Simulation summary

rhombohedral BaPd2Zn (space group R-3m, #166) by DFT-r2SCAN → width of the hyperbolic region 0.00 eV, average interband contribution to Im(ε) in the 800–2500 nm range 21
tetragonal Cu2PtAl (space group I-4m2, #119) by DFT-r2SCAN → width of the hyperbolic region 0.00 eV, average interband contribution to Im(ε) in the 800–2500 nm range 29
tetragonal Ni2Zn3 (space group P4/mmm, #123) by DFT-r2SCAN → width of the hyperbolic region 0.00 eV, average interband contribution to Im(ε) in the 800–2500 nm range 36
Ca8PdSn2 (space group C2/m) by DFT-r2SCAN → width of the hyperbolic region 0.00 eV, average interband contribution to Im(ε) in the 800–2500 nm range 26
monoclinic La3Au4Ga2 (space group C2/m, #12) by DFT-r2SCAN → width of the hyperbolic region 0.00 eV, average interband contribution to Im(ε) in the 800–2500 nm range 39
orthorhombic Y3PdCu3 (space group Imm2, #44) by DFT-r2SCAN → width of the hyperbolic region 0.00 eV, average interband contribution to Im(ε) in the 800–2500 nm range 44
hexagonal SrAg3In2 (space group P63/mmc, #194) by DFT-r2SCAN → width of the hyperbolic region 0.05 eV, average interband contribution to Im(ε) in the 800–2500 nm range 30
LaMg7 (space group P-6m2) by DFT-r2SCAN → width of the hyperbolic region 0.00 eV, average interband contribution to Im(ε) in the 800–2500 nm range 60
tetragonal Mg2Rh5GeP2 (space group P4/mbm, #127) by DFT-r2SCAN → width of the hyperbolic region 0.00 eV, average interband contribution to Im(ε) in the 800–2500 nm range 31
tetragonal La2Au2Bi (space group P4/mbm, #127) by r2SCAN+rVV10 → width of the hyperbolic region 0.00 eV, average interband contribution to Im(ε) in the 800–2500 nm range 37
orthorhombic BaPd2In5 (space group Immm, #71) by DFT-r2SCAN → width of the hyperbolic region 0.00 eV, average interband contribution to Im(ε) in the 800–2500 nm range 44
orthorhombic LuPdGa (space group Pnma, #62) by DFT-r2SCAN → width of the hyperbolic region 0.00 eV, average interband contribution to Im(ε) in the 800–2500 nm range 39
tetragonal ordered NbW0.8Mo0.2 (space group P4/mmm, #123) by DFT-r2SCAN → width of the hyperbolic region 0.00 eV, average interband contribution to Im(ε) in the 800–2500 nm range 28
tetragonal Sc5Pd4Ga (space group P4/mmm, #123) by DFT-r2SCAN → width of the hyperbolic region 0.00 eV, average interband contribution to Im(ε) in the 800–2500 nm range 28
monoclinic Mg2Ag6Zn3 (space group C2/m, #12) by DFT-r2SCAN → width of the hyperbolic region 0.00 eV, average interband contribution to Im(ε) in the 800–2500 nm range 34
NiCu5Ge2 (space group Pbam) by DFT-r2SCAN → width of the hyperbolic region 0.00 eV, average interband contribution to Im(ε) in the 800–2500 nm range 34
orthorhombic Y3Te4 (space group Pbam, #55) by r2SCAN+rVV10 → width of the hyperbolic region 0.29 eV, average interband contribution to Im(ε) in the 800–2500 nm range 4.0
tetragonal CaNi2Si2 (space group P4/nmm, #129) by DFT-r2SCAN → width of the hyperbolic region 0.00 eV, average interband contribution to Im(ε) in the 800–2500 nm range 38
orthorhombic Ca3Mg2Zn9 (space group Immm, #71) by DFT-r2SCAN → width of the hyperbolic region 0.00 eV, average interband contribution to Im(ε) in the 800–2500 nm range 48
orthorhombic Ca3Mg8Zn3 (space group Immm, #71) by DFT-r2SCAN → width of the hyperbolic region 0.00 eV, average interband contribution to Im(ε) in the 800–2500 nm range 49
Ca2PdZn4Ga3 (space group P-4m2) by DFT-r2SCAN → width of the hyperbolic region 0.00 eV, average interband contribution to Im(ε) in the 800–2500 nm range 41
monoclinic BaNi3Ge2 (space group C2/m, #12) by DFT-r2SCAN → width of the hyperbolic region 0.00 eV, average interband contribution to Im(ε) in the 800–2500 nm range 36
tetragonal Sr2Rh3IrGa4 (space group P-4m2, #115) by DFT-r2SCAN → width of the hyperbolic region 0.00 eV, average interband contribution to Im(ε) in the 800–2500 nm range 39
rhombohedral V4CH3 (space group R-3m, #166) by DFT-r2SCAN → width of the hyperbolic region 0.00 eV, average interband contribution to Im(ε) in the 800–2500 nm range 55
tetragonal Ni9CuGe2 (space group P4/mmm, #123) by DFT-r2SCAN → width of the hyperbolic region 0.00 eV, average interband contribution to Im(ε) in the 800–2500 nm range 65
rhombohedral Sr2Ag5Zn12 (space group R-3m, #166) by DFT-r2SCAN → width of the hyperbolic region 0.00 eV, average interband contribution to Im(ε) in the 800–2500 nm range 63
rhombohedral Ca4Pt2Cu (space group R-3m, #166) by DFT-r2SCAN → width of the hyperbolic region 0.00 eV, average interband contribution to Im(ε) in the 800–2500 nm range 33
monoclinic Sc6Ge2BiTe3 (space group C2/m, #12) by DFT-r2SCAN → width of the hyperbolic region 0.00 eV, average interband contribution to Im(ε) in the 800–2500 nm range 8.1
Pd2PtSe4 (space group Imma) by DFT-r2SCAN → width of the hyperbolic region 0.00 eV, average interband contribution to Im(ε) in the 800–2500 nm range 29
Ga6Al5 (space group C2/m) by DFT-r2SCAN → width of the hyperbolic region 0.00 eV, average interband contribution to Im(ε) in the 800–2500 nm range 102
tetragonal La2Cu3SnGe4 (space group P-4m2, #115) by DFT-r2SCAN → width of the hyperbolic region 0.00 eV, average interband contribution to Im(ε) in the 800–2500 nm range 40
trigonal NiAgAs2 (space group P-3m1, #164) by DFT-r2SCAN → width of the hyperbolic region 0.00 eV, average interband contribution to Im(ε) in the 800–2500 nm range 27